{"compound": "SrSn4Se8", "space_group": "R-3m", "method": "r2SCAN+rVV10", "intensity reflection coefficient at 450 nm [%]": 30, "intensity reflection coefficient at 550 nm [%]": 28, "intensity reflection coefficient at 633 nm [%]": 25, "intensity reflection coefficient at 650 nm [%]": 25}
{"compound": "LaY3Te4", "space_group": "Cmmm", "method": "r2SCAN+rVV10", "intensity reflection coefficient at 450 nm [%]": 10, "intensity reflection coefficient at 550 nm [%]": 24, "intensity reflection coefficient at 633 nm [%]": 42, "intensity reflection coefficient at 650 nm [%]": 45}
{"compound": "V3Mn2Al", "space_group": "P4mm", "method": "r2SCAN meta-GGA", "intensity reflection coefficient at 450 nm [%]": 54, "intensity reflection coefficient at 550 nm [%]": 52, "intensity reflection coefficient at 633 nm [%]": 52, "intensity reflection coefficient at 650 nm [%]": 52}
{"compound": "La2Ir2Sn", "space_group": "C2/c", "method": "r2SCAN meta-GGA", "intensity reflection coefficient at 450 nm [%]": 47, "intensity reflection coefficient at 550 nm [%]": 49, "intensity reflection coefficient at 633 nm [%]": 50, "intensity reflection coefficient at 650 nm [%]": 50}
{"compound": "Y3As2S", "space_group": "P-3m1", "method": "r2SCAN meta-GGA", "intensity reflection coefficient at 450 nm [%]": 32, "intensity reflection coefficient at 550 nm [%]": 25, "intensity reflection coefficient at 633 nm [%]": 23, "intensity reflection coefficient at 650 nm [%]": 23}
{"compound": "rhombohedral VMo6", "space_group": "R-3m", "method": "r2SCAN meta-GGA", "intensity reflection coefficient at 450 nm [%]": 58, "intensity reflection coefficient at 550 nm [%]": 59, "intensity reflection coefficient at 633 nm [%]": 61, "intensity reflection coefficient at 650 nm [%]": 61}
{"compound": "tetragonal Pt3CuZn2", "space_group": "P4/mmm", "method": "r2SCAN meta-GGA", "intensity reflection coefficient at 450 nm [%]": 56, "intensity reflection coefficient at 550 nm [%]": 58, "intensity reflection coefficient at 633 nm [%]": 59, "intensity reflection coefficient at 650 nm [%]": 59}
{"compound": "cubic Y6Mg23Rh", "space_group": "Fm-3m", "method": "r2SCAN meta-GGA", "intensity reflection coefficient at 450 nm [%]": 69, "intensity reflection coefficient at 550 nm [%]": 70, "intensity reflection coefficient at 633 nm [%]": 69, "intensity reflection coefficient at 650 nm [%]": 68}
{"compound": "tetragonal Mg5In4Bi", "space_group": "P4/mmm", "method": "r2SCAN meta-GGA", "intensity reflection coefficient at 450 nm [%]": 75, "intensity reflection coefficient at 550 nm [%]": 79, "intensity reflection coefficient at 633 nm [%]": 78, "intensity reflection coefficient at 650 nm [%]": 78}
{"compound": "YSc3P4", "space_group": "Cmmm", "method": "r2SCAN meta-GGA", "intensity reflection coefficient at 450 nm [%]": 39, "intensity reflection coefficient at 550 nm [%]": 40, "intensity reflection coefficient at 633 nm [%]": 41, "intensity reflection coefficient at 650 nm [%]": 41}
{"compound": "orthorhombic VRuIrPt", "space_group": "Pmmm", "method": "r2SCAN meta-GGA", "intensity reflection coefficient at 450 nm [%]": 71, "intensity reflection coefficient at 550 nm [%]": 70, "intensity reflection coefficient at 633 nm [%]": 68, "intensity reflection coefficient at 650 nm [%]": 68}
{"compound": "Ba3Zn2Al4", "space_group": "C2/m", "method": "r2SCAN meta-GGA", "intensity reflection coefficient at 450 nm [%]": 49, "intensity reflection coefficient at 550 nm [%]": 50, "intensity reflection coefficient at 633 nm [%]": 47, "intensity reflection coefficient at 650 nm [%]": 47}
{"compound": "tetragonal LaCoAl5", "space_group": "P4/mmm", "method": "r2SCAN meta-GGA", "intensity reflection coefficient at 450 nm [%]": 57, "intensity reflection coefficient at 550 nm [%]": 52, "intensity reflection coefficient at 633 nm [%]": 47, "intensity reflection coefficient at 650 nm [%]": 46}
{"compound": "monoclinic Sc2Ir2Zn", "space_group": "C2/c", "method": "r2SCAN meta-GGA", "intensity reflection coefficient at 450 nm [%]": 50, "intensity reflection coefficient at 550 nm [%]": 49, "intensity reflection coefficient at 633 nm [%]": 52, "intensity reflection coefficient at 650 nm [%]": 52}
{"compound": "tetragonal LaMgIn3", "space_group": "I-4m2", "method": "r2SCAN meta-GGA", "intensity reflection coefficient at 450 nm [%]": 57, "intensity reflection coefficient at 550 nm [%]": 58, "intensity reflection coefficient at 633 nm [%]": 57, "intensity reflection coefficient at 650 nm [%]": 57}
{"compound": "tetragonal LaTcSi", "space_group": "P4/nmm", "method": "r2SCAN meta-GGA", "intensity reflection coefficient at 450 nm [%]": 39, "intensity reflection coefficient at 550 nm [%]": 44, "intensity reflection coefficient at 633 nm [%]": 44, "intensity reflection coefficient at 650 nm [%]": 44}
{"compound": "rhombohedral NbBe3", "space_group": "R-3m", "method": "r2SCAN meta-GGA", "intensity reflection coefficient at 450 nm [%]": 53, "intensity reflection coefficient at 550 nm [%]": 52, "intensity reflection coefficient at 633 nm [%]": 52, "intensity reflection coefficient at 650 nm [%]": 53}
{"compound": "monoclinic Ag2In2Ga", "space_group": "C2/m", "method": "r2SCAN meta-GGA", "intensity reflection coefficient at 450 nm [%]": 80, "intensity reflection coefficient at 550 nm [%]": 81, "intensity reflection coefficient at 633 nm [%]": 80, "intensity reflection coefficient at 650 nm [%]": 80}
{"compound": "tetragonal CaCu4P3", "space_group": "P4/mmm", "method": "r2SCAN meta-GGA", "intensity reflection coefficient at 450 nm [%]": 40, "intensity reflection coefficient at 550 nm [%]": 34, "intensity reflection coefficient at 633 nm [%]": 32, "intensity reflection coefficient at 650 nm [%]": 32}
{"compound": "hexagonal HfRh6As4", "space_group": "P-6m2", "method": "r2SCAN meta-GGA", "intensity reflection coefficient at 450 nm [%]": 48, "intensity reflection coefficient at 550 nm [%]": 49, "intensity reflection coefficient at 633 nm [%]": 49, "intensity reflection coefficient at 650 nm [%]": 48}
{"compound": "tetragonal Sr2MgZn", "space_group": "P4/mmm", "method": "r2SCAN meta-GGA", "intensity reflection coefficient at 450 nm [%]": 62, "intensity reflection coefficient at 550 nm [%]": 63, "intensity reflection coefficient at 633 nm [%]": 56, "intensity reflection coefficient at 650 nm [%]": 55}
{"compound": "SmPt3B", "space_group": "P4mm", "method": "r2SCAN meta-GGA", "intensity reflection coefficient at 450 nm [%]": 58, "intensity reflection coefficient at 550 nm [%]": 61, "intensity reflection coefficient at 633 nm [%]": 63, "intensity reflection coefficient at 650 nm [%]": 62}
{"compound": "hexagonal SrCuSb", "space_group": "P-6m2", "method": "r2SCAN+rVV10", "intensity reflection coefficient at 450 nm [%]": 40, "intensity reflection coefficient at 550 nm [%]": 51, "intensity reflection coefficient at 633 nm [%]": 44, "intensity reflection coefficient at 650 nm [%]": 43}
{"compound": "tetragonal BaPd4Zn8", "space_group": "I4/mmm", "method": "r2SCAN meta-GGA", "intensity reflection coefficient at 450 nm [%]": 51, "intensity reflection coefficient at 550 nm [%]": 66, "intensity reflection coefficient at 633 nm [%]": 67, "intensity reflection coefficient at 650 nm [%]": 67}
{"compound": "SrAu2Sb2", "space_group": "P21/m", "method": "r2SCAN+rVV10", "intensity reflection coefficient at 450 nm [%]": 47, "intensity reflection coefficient at 550 nm [%]": 47, "intensity reflection coefficient at 633 nm [%]": 46, "intensity reflection coefficient at 650 nm [%]": 46}
{"compound": "cubic MgPtCu4", "space_group": "F-43m", "method": "r2SCAN meta-GGA", "intensity reflection coefficient at 450 nm [%]": 63, "intensity reflection coefficient at 550 nm [%]": 63, "intensity reflection coefficient at 633 nm [%]": 62, "intensity reflection coefficient at 650 nm [%]": 62}
{"compound": "tetragonal Cr2B", "space_group": "I4/mcm", "method": "r2SCAN meta-GGA", "intensity reflection coefficient at 450 nm [%]": 57, "intensity reflection coefficient at 550 nm [%]": 57, "intensity reflection coefficient at 633 nm [%]": 63, "intensity reflection coefficient at 650 nm [%]": 64}
{"compound": "LuNiC2", "space_group": "Amm2", "method": "r2SCAN meta-GGA", "intensity reflection coefficient at 450 nm [%]": 33, "intensity reflection coefficient at 550 nm [%]": 41, "intensity reflection coefficient at 633 nm [%]": 44, "intensity reflection coefficient at 650 nm [%]": 44}
{"compound": "Ti2NbC2", "space_group": "C2/c", "method": "r2SCAN meta-GGA", "intensity reflection coefficient at 450 nm [%]": 43, "intensity reflection coefficient at 550 nm [%]": 46, "intensity reflection coefficient at 633 nm [%]": 50, "intensity reflection coefficient at 650 nm [%]": 51}
{"compound": "tetragonal Zr3PdIn4", "space_group": "P4/mmm", "method": "r2SCAN meta-GGA", "intensity reflection coefficient at 450 nm [%]": 47, "intensity reflection coefficient at 550 nm [%]": 46, "intensity reflection coefficient at 633 nm [%]": 49, "intensity reflection coefficient at 650 nm [%]": 49}
{"compound": "orthorhombic Sr3Mg3In8", "space_group": "Immm", "method": "r2SCAN meta-GGA", "intensity reflection coefficient at 450 nm [%]": 67, "intensity reflection coefficient at 550 nm [%]": 66, "intensity reflection coefficient at 633 nm [%]": 63, "intensity reflection coefficient at 650 nm [%]": 62}
{"compound": "Ba2PtIn2", "space_group": "C2/m", "method": "r2SCAN meta-GGA", "intensity reflection coefficient at 450 nm [%]": 41, "intensity reflection coefficient at 550 nm [%]": 44, "intensity reflection coefficient at 633 nm [%]": 50, "intensity reflection coefficient at 650 nm [%]": 50}